DFT results

In4PAs3 [P3m1] / SevenNet-0 (machine-learned potential) / bulk modulus 44 GPa
ordered AlP0.5As0.5 [P3m1], +3.6% biaxial strain in the (0001) plane, other dimensions held / r2SCAN+D3(BJ) / energy relative to the unstrained cell 34.24 meV/atom / mean in-plane stress, positive in tension 6.576 GPa
Ge2N2O [Cmc21] / B3LYP / theoretical smallest direct gap 4.547 eV
BaSrFe4Se6 [Amm2], spins alternating (001) planes / PBE / volume 24.6 Å³ per atom
SnSi2CGe2 [I-4m2], +0.8% biaxial strain in the (001) plane / r2SCAN (remark: doubtful) / density of states within about 0.2 eV of the Fermi level 0.195 states/eV per atom / energy relative to the unstrained cell 1.091 meV/atom
TaSi3C4 [P3m1] / LDA (remark: doubtful: it includes the strain energy of another functional's geometry) / formation energy -0.11 eV per atom
NaVS2 [C2/m], +4.5% biaxial strain in the (001) plane, other dimensions held / PBEsol (remark: doubtful) / density of states within about 0.4 eV of the Fermi level 0.751 states/eV per atom
KBiZr2O6 [P4/mmm] / MACE-MPA-0 (machine-learned potential) / volume 14.6 Å³ per atom
WCr3O8 [Pm] / PBEsol / density of states within about 0.4 eV of the Fermi level 0.333 states/eV per atom / spin polarisation near the Fermi level 76.39 % / largest spin moment on one atom 2.574 μB
ZrSSe [P3m1] / PBE+D3(BJ) / shear modulus (Hill average) 26.71 GPa / Young's modulus (Hill average) 64.82 GPa / elastic constant C11 123.3 GPa / elastic constant C12 25.17 GPa / elastic constant C13 9.30 GPa
Zn6SeS2Te3 [P31m] / PBEsol / lowest optical phonon at the zone centre (negative if imaginary) 47.04 cm⁻¹
KNaMn4O8 [Pmmn] / r2SCAN / largest spin moment on one atom 3.750 μB
FeHf2NbO8 [Cmm2] / HSE06 / largest spin moment on one atom 4.250 μB
LiIn3 [Pm-3m], on the lattice of YIn3 / PBE / theoretical band gap 0.00 eV
ordered MoS1.25Se0.75 [P3m1], -1% biaxial strain in the (0001) plane / rev-vdW-DF2 (remark: doubtful) / electron effective mass 0.71 electron masses
osbornite (TiN) / revPBE / density of states within about 0.2 eV of the Fermi level 0.434 states/eV per atom / mean Fermi velocity 6.916 10⁵ m/s
Pt2SiO4 [Fd-3m] / PBEsol / formation energy -0.66 eV per atom
MgO2 [I41/amd] / PET-OMat-S (machine-learned potential) / volume 13.0 Å³ per atom
AlB2Sb2P [P3m1] / PBE / density of states within about 0.4 eV of the Fermi level 0.223 states/eV per atom
low cristobalite (SiO2), -2% uniaxial strain along [001] / PBEsol / lattice constant a 5.030 Å / lattice constant c 6.896 Å / density 2.287 g/cm³ / mean distance to the nearest neighbour 1.620 Å / shortest distance from O to its first shell of neighbours 1.620 Å / longest distance from O to its first shell of neighbours 1.621 Å; vs lab value: unstrained SiO2 (low cristobalite, P41212): density = 2.3 g/cm³ (296 K); unstrained SiO2 (low-cristobalite, P41212): a = 4.979, c = 6.95 Å
TaNbCN [P4/mmm], -1.2% biaxial strain in the (001) plane / r2SCAN / volume 10.7 Å³ per atom
CdAl4As4S [R3m] / SCAN (remark: doubtful: it includes the strain energy of another functional's geometry) / formation energy -0.65 eV per atom
Co3Pt2Ni3 [Pm], +4.5% uniaxial strain along [010] / SevenNet-0 (machine-learned potential) / volume 12.5 Å³ per atom
In4GaAlAs6 [Cm] / PBEsol / density 5.284 g/cm³ / mean distance to the nearest neighbour 2.553 Å / lattice constant a 18.34 Å / lattice constant b 4.207 Å / lattice constant c 8.413 Å / β of the conventional cell 103.3 °
SrCaNb2O6 [Fm-3m], on the lattice of SrCaTi2O6 / r2SCAN / mean distance to the nearest neighbour 2.101 Å / mean distance from the Nb site to its 6 nearest neighbours 1.940 Å
HfAuGa [P-6m2], +4.5% biaxial strain in the (0001) plane / PBE / density of states within about 0.2 eV of the Fermi level 0.470 states/eV per atom / energy relative to the unstrained cell 57.09 meV/atom / mean in-plane stress, positive in tension 10.35 GPa
Ni3Co3Al2 [P-6m2], on the lattice of Ir3Co3Al2 / PBEsol / density of states within about 0.2 eV of the Fermi level 1.537 states/eV per atom / spin polarisation near the Fermi level -77.13 % / largest spin moment on one atom 1.344 μB
SrCu2PbSe4 [Ama2] / PET-OMAD-S (machine-learned potential) / lowest optical phonon at the zone centre (negative if imaginary) 34.65 cm⁻¹
RuCo2NiSi8 [R3m], -2% biaxial strain in the (10-10) plane / PET-OMat-S (machine-learned potential) / volume 13.3 Å³ per atom
Ag [Fm-3m], at 2 GPa / PBEsol / lattice constant a 4.031 Å / density 10.94 g/cm³ / mean distance to the nearest neighbour 2.850 Å / shortest distance from Ag to its first shell of neighbours 2.850 Å / longest distance from Ag to its first shell of neighbours 2.850 Å / change in volume -1.592 %; vs lab value: Ag (Fm-3m) at ambient pressure: density = 10.5 g/cm³ (bulk); Ag (fcc, Fm-3m) at ambient pressure: a = 4.086 Å (298 K)
ordered Ta0.5Nb0.5C [Cm], -0.5% uniaxial strain along [001] / PET-OMat-S (machine-learned potential) / energy relative to the unstrained cell 0.311 meV/atom / uniaxial stress, positive in tension -1.839 GPa
Ir2TlSi2 [P-3m1] / PBEsol (remark: without LO-TO splitting) / highest zone-center phonon 401 cm⁻¹